- reaction Ru(acac)3* → Ru(CH3C(O)CHC(CH2)O)(acac)2* + H* on Ru(10-15) precovered with 5.9 CO per nm², 1.69 nm² cell, acac: acetylacetonate: r2SCAN+rVV10//rev-vdW-DF2 (remark: the same calculation in rev-vdW-DF2 missed its lab check on clean surfaces' barriers; any barrier to entering the layer is left out) energy of the transition state relative to the gas-phase reactant -5.19 eV
- In2O3:Mo (Ia-3, 6.25% of In sites, [Mo] = 1.9×10²¹ cm⁻³), periodic supercell, dopant charge state q = 0, site next to 6 O, undoped r2SCAN cell parameters, site point group -3, SOC not included: TASK on r2SCAN geometries (remark: not checked against measurements; another form is close in energy, and other methods may prefer it) mean energy of the minority-spin Mo d level in the conduction band (above the valence band edge) 6.33 eV, bottom of the minority-spin Mo d level in the conduction band (above the valence band edge) 5.93 eV, top of the minority-spin Mo d level in the conduction band (above the valence band edge) 7.29 eV, filling of the minority-spin Mo d level in the conduction band 0.0 %, share on Mo of the minority-spin Mo d level in the conduction band 57 %
- hydroxylated rutile SnO2(110), with 4.7 terminal OH and 4.7 bridging OH per nm², reaction OH* + AcOH → OAc* + H2O (surface group's replacement), 1.29 nm² cell: HSE06-D3(BJ)//r2SCAN+rVV10 (remark: not checked against measurements; sensitive to the slab's thickness) adsorption energy before reaction (negative if bound) -0.76 eV, reaction energy (from the separated reactants to the separated products) -0.32 eV, reaction energy (from the separated reactants to the adsorbed products, before desorption) -0.49 eV, desorption energy of the gaseous product 0.17 eV
- beta-gallium sesquioxide, N-Ga pair (N(O)–Ga(i)), charge +1, spin 1/2, on the O site with 3 Ga at a mean 1.87 Å, about Cs symmetry, nucleus: Ga with 4 O at 1.85 to 2.14 Å and 1 Ga at 2.52 Å, part of the defect, 2.52 Å from the atom with the most spin: HSE06 (remark: this charge is never the stable one; the isotropic part lacks core polarization) isotropic ⁶⁹Ga hyperfine coupling a 1182 MHz, axial ⁶⁹Ga hyperfine coupling b (A∥ = a + 2b) 55.2 MHz
- SiFI3 adsorbed on Si/Ti-terminated C54-TiSi2(131) (axes a < b < c): r2SCAN+rVV10//rev-vdW-DF2 (remark: the same calculation in rev-vdW-DF2 missed its lab check; an adsorbate has partly split; close to its periodic image, so may depend on the cell's size; some starts fell apart, so it may be short-lived) adsorption energy (negative if bound) -2.59 eV, formation energy (against HF(g), SiH4(g), HI(g) and H2(g)) -5.92 eV
- SnCl2 + BBr3 → SnBrCl + BBr2Cl (gas-phase ligand exchange): transition-state theory with Eckart tunneling on ωB97M-V//ωB97X-D3(BJ) (remark: not checked against measurements; overstated, as the saddle lies below the reactants) log10 of the rate constant in cm³ molecule⁻¹ s⁻¹ (100 °C, high-pressure limit) -13.1, log10 of the rate constant in cm³ molecule⁻¹ s⁻¹ (200 °C, high-pressure limit) -13.5, log10 of the rate constant in cm³ molecule⁻¹ s⁻¹ (300 °C, high-pressure limit) -13.8, log10 of the rate constant in cm³ molecule⁻¹ s⁻¹ (400 °C, high-pressure limit) -14.0
- amorphous indium gallium zinc oxide with an atomic ratio of In:Ga:Zn = 5:1:3, O atom (bonded to 3 In and 1 Zn at 2.01 to 2.27 Å), no defects, quench #6: LAK on r2SCAN geometries (remark: such values missed their lab check; a learned potential made the glass) quadrupole coupling C_Q of ¹⁷O -2.64 MHz
- Ta transport along the Σ9 (221) symmetric [1-10]-tilt grain boundary in face-centered cubic Rh: r²SCAN (remark: this method missed its lab check) segregation energy from its most stable site in bulk Rh (negative if bound) -0.21 eV
- CoCl adsorbate on the CoAl(110) slab with mixed Al–Co termination and a pre-existing Al adlayer of 14.3 atoms/nm², surface cell area 0.91 nm²: rev-vdW-DF2 (remark: this method missed its lab check on clean surfaces; the surface itself rearranges; an adsorbed state may be short-lived; the program warned about an electronic state) change in adsorption energy from the clean surface (positive if weaker) -0.64 eV
- hydrogen interstitial (H_i) in a-In-Sn-Zn-O with In:Sn:Zn = 1:1:1, average over sites: r²SCAN (remark: a learned potential made the glass; not checked against measurements; some of its traps are shallow in r2SCAN, and may ionise in a larger cell) energy as a hydroxyl beside two trapped electrons less that as a hydride (charge -1) -0.48 eV
- Mg-doped rock-salt CaO (4 Mg replacing Ca in 16 formula units), one special quasirandom structure, stress-free: PBEsol (remark: not checked against measurements) energy relative to 0.75 rock-salt CaO + 0.25 rock-salt MgO 132.6 meV per formula unit
- non-polar orthorhombic (Pbcn) ZrO2 with N on 3.12% of the anion sites and Cl on 3.12% of the anion sites, stress-free, Zr32O60N2Cl2 cell: r2SCAN+rVV10 effective coordination number of Cl 3.4, mean bond length of Cl 2.640 Å
- bare W(110), reaction Si2H6 → SiH3* + SiH3* (dissociative adsorption), 1.13 nm² cell: RPBE//r2SCAN+rVV10 (remark: not checked against measurements) reaction energy (from the separated reactants to the product) -3.90 eV
- iridium monosilicide [Pnma], Ru diffusion by exchange with a vacancy, at an Ir lattice site with a paired Ir vacancy, cell axes ordered b < a < c: r²SCAN (remark: not checked against measurements) solute-vacancy binding energy (positive if they attract) 0.03 eV
- zinc-blende ZnS(110), with one H2S for each top Zn, a third of them split into SH and H, Cl atom (in Cl4Hf; bonded to Hf; Cl-Hf 2.37 Å) of reacted HfCl4 (turned into Cl4H2HfS (with H2S from the slab, on S and Zn)), coverage 0.82 per nm²: HSE06 ΔSCF on r2SCAN+rVV10 geometries (remark: not checked against measurements; the surface is metastable, as it has a lower form; other products may be lower) core-level Cl 2p3/2 binding-energy shift (relative to Cl bonded to Hf in gaseous HfCl4) -2.28 eV
- amorphous In-Ga oxide (In:Ga = 1:1), In atom (bonded to 6 O; to 5 O without the defect; 3.90 Å from the defect) at an O vacancy with one H 3.3 Å away (charge -1; as H on metal; the missing O was bonded to 1 In and 2 Ga; the metals nearest to the vacant site are In at 1.5 Å, Ga at 1.7 Å, Ga at 2.7 Å, Ga at 3.5 Å and In at 3.7 Å): r²SCAN (remark: such values missed their lab check, which had only other elements; a learned potential made the glass; metals trap two of the electrons, and in HSE06 such forms are almost never as stable as charge +1) quadrupole coupling C_Q of ¹¹⁵In 242 MHz, field-gradient asymmetry η 0.26
- zirconium(III) nitride [Fm-3m], Rh diffusion by exchange with a vacancy, occupying the N lattice site, associated with a missing N atom: optB86b-vdW on r2SCAN geometries (remark: not checked against measurements) solute-vacancy binding energy (positive if they attract) 0.02 eV
- gaseous Rh(acac)(cod), name: (acetylacetonato)(1,5-cyclooctadiene)rhodium: G0W0@ωB97X-D3(BJ)//ωB97X-D3(BJ) (remark: not checked against measurements) binding energy of occupied level 19 (counted from the highest, with levels of like energy grouped) 14.1 eV, binding energy of occupied level 20 (counted from the highest, with levels of like energy grouped) 14.3 eV, binding energy of occupied level 21 (counted from the highest, with levels of like energy grouped) 14.7 eV, binding energy of occupied level 22 (counted from the highest, with levels of like energy grouped) 15.0 eV, binding energy of occupied level 23 (counted from the highest, with levels of like energy grouped) 15.4 eV, binding energy of occupied level 24 (counted from the highest, with levels of like energy grouped) 15.8 eV
- interstitial Al in amorphous TaN, largest interstitial voids as initial sites, relaxed, arithmetic mean over sites: RPBE on r2SCAN geometries (remark: the same calculation in r2SCAN missed its lab check; a learned potential made the glass; some hops end in hardly any well; some hops don't start from their lowest state; an estimate, as the glass settled further at some sites; single hops understate the barrier to diffusion) solution energy at the easiest hop's saddle (against bulk Al) 1.91 eV
- gaseous SiH2ISiHClI: ωB97X-D3(BJ) dipole moment 0.79 D
- rutile GeO2 [P42/mnm], vacancy of Ge, net spin 2 μB at charge -2 and 1 μB at charge -3: HSE06 (remark: the carrier changes its orbital on the way; from an extrapolated curve; such barriers missed their lab check, and real ones can be far lower) classical capture barrier from the configuration-coordinate curves (electron capture at charge -2) 0.03 eV
- columbium carbide [Fm-3m], interstitial Ni (Ni(i)) diffusion: r²SCAN (remark: not checked against measurements) migration barrier (in all three dimensions) 2.49 eV, solution energy at the highest saddle (against bulk Ni) 6.21 eV
- Al(CH3)2Cp adsorbed on Al-terminated Ni2Al3(10-11): optB88-vdW//rev-vdW-DF2 (remark: the same calculation in rev-vdW-DF2 missed its lab check on binding energies; an adsorbate's ring lies on the surface, and has nearly left its metal) harmonic free energy of adsorption at 10 Pa (200 °C) -0.42 eV, harmonic free energy of adsorption at 10 Pa (300 °C) -0.09 eV, harmonic free energy of adsorption at 10 Pa (400 °C) 0.24 eV
- bare, unpassivated (001) surface of the monoclinic polymorph of HfO2, O atom (bonded to C, and to Hf of the surface) of intact adsorbed CO2, coverage 0.95 × 10¹⁴ cm⁻²: HSE06 ΔSCF on r2SCAN+rVV10 geometries (remark: its lab check passed, but had no case like this; the surface is metastable, as it has a lower form) core-level O 1s binding energy (from the vacuum level of the adsorbate-free surface, calibrated to one measured line) 538.06 eV, core-level O 1s binding-energy shift (relative to the substrate's own line) 2.02 eV